{"compound": "a Ga dangling bond (backed by two As and one O) near the interface of Al2O3 on cation-terminated In0.5Ga0.5As(001)", "system": "0.5 Å into the In0.5Ga0.5As from interface 1, the upper cation-terminated (001) face of In0.5Ga0.5As against Al2O3, total charge -1, reaction: Ga-H + H in a bond of the channel → bare Ga + H2", "method": "HISS", "remark": "one path at one site in one model; the bonds that change differ from those named; not checked against measurements", "forward reaction barrier [eV]": 0.72, "reverse activation energy [eV]": 0.36, "energy of reaction (final minus initial state) [eV]": 0.36}
{"compound": "V_O near the a-HfO2/1L-WS2 interface", "system": "3.2 Å into the amorphous HfO2 from interface 1, total charge +1, reaction: H in the O vacancy → the vacancy + H on a nearby anion", "method": "HSE06+D3(BJ)", "remark": "one path at one site in one model; not checked against measurements", "forward reaction barrier [eV]": 2.43}